Simulation summary

adsorbed O$_3$ on an unsupported WS$_2$ monolayer, molecular adsorbate, areal density 0.72 nm⁻²
functional: r²SCAN+rVV10
remark: not checked against measurements
binding energy to the surface (negative if bound): -0.28 eV

uncovered Mo(110) vs. NH$_2$/NH-terminated amorphous Si$_3$N$_4$ (4.3 and 4.3 per nm² respectively), initial uptake of (diisopropylamino)silane after the inhibitor (dimethylamino)trimethylsilane (100 Pa; a layer with a one-molecule gap in each cell wherever it stays), precursor pressure of 10 Pa
functional: transition-state theory on optB88-vdW//r²SCAN+rVV10 (no better than guessing on published processes)
remark: r2SCAN+rVV10 missed its lab check on sticking probabilities; first steps on ideal surfaces, not a film's selectivity; one patch of a glass that a learned potential made; the slab has a lower form; this approach missed its lab check on selectivity; uptake on Mo(110) may be too high; uptake on Si3N4 may be too low
decadic logarithm of the uptake rate ratio r(Mo(110))/r(Si$_3$N$_4$) at 150 °C: 11.4
decadic logarithm of the uptake rate ratio r(Mo(110))/r(Si$_3$N$_4$) at 250 °C: 10.4
decadic logarithm of the uptake rate ratio r(Mo(110))/r(Si$_3$N$_4$) at 350 °C: 9.8

beta-Ga2O3 (C2/m), Ge on Ga's site next to a vacancy of Ga, charge 0, spin 1, on the Ga site with 4 O at a mean 1.84 Å and the Ga site with 4 O at a mean 1.84 Å, about C2h symmetry, nucleus: Ga with 4 O at 1.83 to 1.88 Å, 3.25 Å from the atom with the most spin, mean of 4 alike
functional: r²SCAN on HSE06 geometries
remark: the isotropic part lacks core polarization; in a test radical the isotropic part was over 25% off the all-electron value
isotropic hyperfine parameter a(⁶⁹Ga): -1.80 MHz
axial hyperfine coupling constant b of ⁶⁹Ga (with A∥ = a + 2b): 0.20 MHz

h-BN (P63/mmc), vacancy of N next to interstitial H, at the measured lattice, charge 0, Cs symmetry, atom: the defect's H, with 1 B as neighbours
functional: r2SCAN
largest wavenumber from the one-atom partial Hessian (rest of the lattice frozen): 2578 cm-1
Einstein-oscillator wavenumber ν̃_E for one atom vibrating along its second-stiffest axis in an otherwise rigid lattice: 1045 cm-1
Einstein-oscillator wavenumber ν̃_E for one atom vibrating along its axis of smallest force constant in an otherwise rigid lattice: 967 cm-1

a-InGaZnO (In:Ga:Zn = 2:1:1), O atom (bonded to 3 In and 1 Zn; 2.75 Å from the defect) at interstitial H (charge -1; as H on metal; nearest metals Zn at 1.6 Å, Ga at 1.8 Å, In at 3.0 Å, In at 3.2 Å and Zn at 3.3 Å)
functional: LAK on r²SCAN geometries
remark: such values missed their lab check; a learned potential made the glass; usually not the lowest form at this charge
¹⁷O C_Q: 3.55 MHz

hexagonal lanthana (P$\bar{3}$m1), nearest-neighbor Va$_{\mathrm{O}}$–Va$_{\mathrm{La}}$ pair, minimum-energy configuration at every charge state
functional: HSE06
remark: not checked against measurements
change in defect formation energy at -1.5% volumetric strain under hydrostatic deformation, charge state -1, Fermi level at the VBM: 86 meV
change in defect formation energy at +1.5% volumetric strain under hydrostatic deformation, charge state -1, Fermi level at the VBM: -119 meV
change in defect formation energy at -2% biaxial strain in the (001) plane for charge state -1, with the Fermi level at the VBM: -24 meV
change in defect formation energy at +2% biaxial strain in the (001) plane for charge state -1, with the Fermi level at the VBM: -317 meV
ΔE$_{form}$ (-1% strain, uniaxial stress ∥ [100], q = -1, E$_F$ at VBM, most stable orientation): -41 meV
ΔE$_{form}$ (+1% strain, uniaxial stress ∥ [100], q = -1, E$_F$ at VBM, most stable orientation): -40 meV

monoclinic P21/c phase of ZrO$_2$ with 1.56% uncompensated vacancies on the O sublattice, Zr$_{32}$O$_{63}$ supercell in its lowest-energy orientation, clamped to the +2% biaxially strained (001) plane of the polar phase
functional: r²SCAN+rVV10
remark: not checked against measurements
orientationally averaged static dielectric constant, clamped cell: 19.5
static permittivity normal to the film at fixed strain, with its long axis in the film's plane and its twofold axis in the film's plane: 22.2
orientationally averaged ε$_∞$: 5.04
ε$_{min}$^S (static, smallest principal value): 16.4
middle eigenvalue of the static dielectric tensor at fixed strain: 19.9
maximum principal value of the clamped static dielectric tensor (constant strain): 22.3

a-GaZnO (Ga:Zn = 1:2), H atom (neighbours Zn at 1.71 Å (which has 3 O), Zn at 1.75 Å (3 O); nearest O at 2.94 and 3.08 Å) at an O vacancy holding one H (charge +1; as H on metal; the missing O was bonded to 4 Zn; nearest metals Zn at 1.8 Å, Zn at 2.0 Å, Zn at 2.5 Å, Zn at 3.0 Å and Ga at 3.0 Å)
functional: r2SCAN
remark: such values missed their lab check, which had only other elements; a learned potential made the glass
²H NMR quadrupolar coupling parameter C_Q: 0.058 MHz
asymmetry parameter of the nuclear quadrupole interaction: 0.25